Simulation summary

| Compound | Symmetry | Case | Functional | Remark | Result |
|---|---|---|---|---|---|
| BaEuF4 | #166 | - | r²SCAN | - | compression modulus 68 GPa |
| In3Ga3TeSe5Cl6 | #2 | - | HSE06 | - | formation energy from the elements -0.91 eV per atom |
| AlB2 | I41/amd | - | r²SCAN | - | V/N 8.3 Å^3/atom |
| TiBeB | P63/mmc | - | r²SCAN | - | electrical resistivity due to phonon scattering at 300 K in the direction of highest conductivity, calculated with r²SCAN 13.98 μΩ cm; maximum-to-minimum directional resistivity ratio from the r²SCAN functional 1.01; r2SCAN electron-phonon resistivity at 77 K in the Ziman approximation 0.78 μΩ cm; temperature coefficient of the phonon-limited resistivity at 300 K 0.478 % per K; Drude momentum relaxation time at T = 300 K calculated with r²SCAN 12.1 fs; ħω_p (r²SCAN) 5.37 eV |
| BaIr2B2 | #139 | - | r²SCAN | - | second-highest principal plasma energy divided by the highest 1; α_sol (flat surface) 61 %; T_vis (daylight, 10 nm thick film) 40 %; negative of the ratio of the real to the imaginary part of the permittivity at 633 nm 0.00; reflectance R at λ = 633 nm 33 %; reflectance contrast between polarisations at 633 nm 12 points |
| CsPaO3 | #148 | temperature: 300 | HSE06 | - | largest eigenvalue of the κl tensor at 300 K (HSE06 + BTE) 2.87 W/(m·K); average isotopically pure lattice thermal conductivity at 300 K (BTE, HSE06) 2.20 W/(m·K); Γ_4ph/Γ_total of heat-carrying modes (300 K, BTE, HSE06) 10.7 %; MFP below which phonons contribute 50% of κ_lat at 300 K (HSE06, BTE) 10.4 nm; a-axis lattice thermal conductivity at 300 K (BTE, HSE06) 2.87 W/(m·K); bb component of the lattice thermal conductivity tensor at 300 K (BTE with HSE06 force constants) 2.87 W/(m·K) |
| Be4Si2CN4 | I-4m2 | - | r2SCAN+rVV10 | - | V/N 8.0 Å^3/atom |
| K3Y2ScS6 | #12 | - | r²SCAN | without LO-TO splitting | top zone-centre optical mode 292 cm^-1 |
| NiGe2SiO7 | #1 | - | PBEsol | - | compression modulus 151 GPa |
| AlAs3Te6 | #8 | gap: HSE06, wavelength: 2000, thickness: 500 | r2SCAN with independent particles and HSE06's gap, at long wavelengths | - | independent-particle refractive index in the long-wavelength limit 4.68; independent-particle birefringence Δn in the long-wavelength limit 1.096 |
| (001)-oriented ordered FeSe1.5S0.5 surface | #4 | without spin polarization | r2SCAN+rVV10 | - | γ_surf 1.37 J m-2 |
| RhTa9O24 | #1 | - | r2SCAN+rVV10 | - | V/N 11.7 Å^3/atom |